Computed values

cotunnite-type cadmium difluoride by DFT-PBEsol (remark: doubtful) => hole effective mass (harmonic mean over directions) 5.234 mₑ
TaSi₃CGe₃ [P3m1, No. 156] by PET-OMAD-S (machine-learned potential) => formation energy from the elements 0.19 eV per atom
PbCd₄Se₅ [Imm2, No. 44], uniaxial strain ε = -1.5% along [001] by hybrid DFT (HSE06) => calculated bandgap 1.93 eV
Ti₃NiTe₆ [R3̄, No. 148] by DFT-PBEsol => formation energy from the elements -0.65 eV per atom